First-principles data

According to LAK, L12 TaRh3 [Pm-3m] (remark: not checked against measurements) has a ρλ at constant λ of 10.2 ×10⁻¹⁶ Ω m².
According to rev-vdW-DF2 on r²SCAN+rVV10 geometries, the reaction P-O + H2 → P-H + H-O of one molecule with one P-O bond in borophosphosilicate glass with three B and two P to 14 Si (modelled as Si28B6P4O75) (at one 1.56 Å bond picked as typical, with the attacked P bonded to 4 O, and the leaving O to 1 P and 1 Si at an angle of 143° to the bond) (remark: not checked against measurements; the glass is a bond-switching model) has a reactant complex energy with respect to the isolated molecule and the empty glass of 0.35 eV.
According to rev-vdW-DF2, Ga_Si in CoSi<sub>2</sub>(111) (Si-terminated, top-plane site) (remark: this method missed its lab check on pure metals; the thin clean slab is slightly more stable with its upper planes slid) has a substitution energy E<sub>sub</sub> with GaH<sub>3</sub> gas minus 3/2 H<sub>2</sub> as the Ga reservoir and solid Si as the Si reservoir of -1.25 eV and a segregation energy relative to the equivalent site 6.1 Å below the surface (negative if this site is favored) of -0.40 eV.
At the PBE0-D3(BJ) level, the gas-phase reaction Mg(EtCp)2 + NH3 → Mg(EtCp)(NH2) + EtCpH (remark: not checked against measurements) shows a reaction enthalpy at 298 K of 100.2 kJ mol⁻¹ and a ΔS<sub>rxn</sub> at 298 K and 1 bar of 64 J/(mol K).
At the r²SCAN+rVV10//rev-vdW-DF2 level, the reaction 3 MoH2Cp2(g) + 1/3 Si3H8(g) → Mo3Si(s) + 6 CpH(g) + 4/3 H2(g) (remark: this method missed its lab check, putting depositions too far uphill) shows an electronic contribution to the reaction energy of -0.56 eV, a reaction Gibbs energy at 200 °C with all gaseous species at partial pressures of 1 bar of -3.41 eV, a reaction Gibbs energy at 300 °C with all gaseous species at partial pressures of 1 bar of -4.04 eV and a reaction Gibbs energy at 400 °C with all gaseous species at partial pressures of 1 bar of -4.65 eV.
According to r²SCAN-D4//ωB97X-D3(BJ), the gas-phase dissociation Ga(tBu)2 → Ga(tBu) + tBu (remark: not checked against measurements) has a ΔE<sub>diss</sub>(0 K) of 0.96 eV.
According to harmonic transition-state theory on RPBE//rev-vdW-DF2, the reaction SiClF* → SiF* + Cl* on Co/Si-terminated CoSi(100) (remark: the saddle has no imaginary mode on a rigid slab) has a log10 of the rate constant of the forward reaction in s⁻¹ at 200 °C of 9.1, a log10 of the rate constant of the forward reaction in s⁻¹ at 300 °C of 9.7, a log10 of the rate constant of the forward reaction in s⁻¹ at 400 °C of 10.2 and a log10(k<sub>rev</sub>/s⁻¹) at 300 °C, per site at unit coverages of 10.5.
At the r²SCAN on r²SCAN+rVV10 geometries level, an F atom (bonded to C; one of 4 alike) of intact adsorbed hexafluorobutadiene on pristine TiN(100) (adsorbed at a surface density of 0.86 × 10¹⁴ per cm²) (remark: partly dissociated, with a bond stretched by over 18%; at best metastable, as a reacted form is lower) shows a ground-state QTAIM charge of F of -0.68 e, a F Bader charge (core-hole state, incl. hole charge) of 0.02 e, an extra electrons in the adsorbate's Bader volumes with the core hole relative to the ground state (overestimate of charge transfer) of 0.56 and an initial-state F 1s CLS range over like atoms (max − min) of 0.12 eV.
According to harmonic transition-state theory on r²SCAN+rVV10//rev-vdW-DF2, SiIN(CH<sub>3</sub>)<sub>2</sub>* dissociation to N(CH<sub>3</sub>)<sub>2</sub>* + SiI* on Si-terminated TiSi<sub>2</sub> (C54) (111) (remark: the same calculation in rev-vdW-DF2 missed its lab check on barriers) has a log10 of the rate constant of the forward reaction in s⁻¹ at 200 °C of 6.5, a log10 of the rate constant of the forward reaction in s⁻¹ at 300 °C of 7.6 and a log10 of the rate constant of the forward reaction in s⁻¹ at 400 °C of 8.3.
According to r²SCAN+rVV10, the etch step HCl(g) → Cl (on 1 Ga) + H (on 1 As) (HCl splitting its H-Cl bond, starting over Ga and As) on clean GaAs(110) (1.35 nm² slab model) (remark: charges from the smooth valence density) has a Σq_Bader (gas-derived atoms, TS) of -0.30 e and a total Bader charge Q of the gas-derived atoms in the adsorbed-product structure of -0.81 e.
At the r²SCAN+rVV10 level, the ligand transfer O* + MoF6 → O-MoF5* + F*, which hands F to a top Hf atom (originally bonded to 6 O) on m-HfO<sub>2</sub>(-111), clean surface (A = 1.31 nm² per surface cell) shows a ZPE correction to E<sub>a</sub> (from the adsorbed state) of -0.02 eV, a ΔZPE of the transition state relative to the separated reactants of 0.03 eV, a ZPVE correction to the adsorption energy before reaction of 0.06 eV and a zero-point energy correction to the reaction energy, from separated reactants to product of 0.04 eV.
According to LAK ΔSCF on r²SCAN geometries, an In atom (neighbours O at 2.05, 2.11, 2.16 and 2.28 Å; H at 1.88 Å; nearest metal In at 3.10 Å; 1.88 Å from the defect) at an O vacancy holding one H (charge +1; as H on metal; the missing O was bonded to 4 In; nearest metals In at 2.2 Å, In at 2.2 Å, In at 2.4 Å, In at 2.6 Å and In at 3.6 Å) in In<sub>2</sub>O<sub>3</sub> (amorphous) (remark: not checked against measurements; a learned potential made the glass; includes a lasting rearrangement of the glass; without the cell's charged background, about 0.2 eV higher per unit of positive charge) has an In 3d XPS binding energy shift vs. the mean over In atoms in the defect-free film of -0.02 eV.